Simulation summary

With r2SCAN, we obtain for Li4CuZn2Ge2C6 (P-3m1) a mean atomic volume of 13 Å3/atom.
Calculations on AgCdZnAlTe4 (I-4) (carriers: electrons) with a thermal average over PBEsol's bands (fitted to HSE06's) yield an n-type conductivity effective mass from HSE06 bands of 0.136 m_e.
With r2SCAN+rVV10, we obtain for Mg3Ga2Te4 (I41/amd) a computed band gap of 0.3 eV.
With r2SCAN, we obtain for YTaRu4SnGe (P4/mmm) a net magnetization of 0.0 μ_B/atom.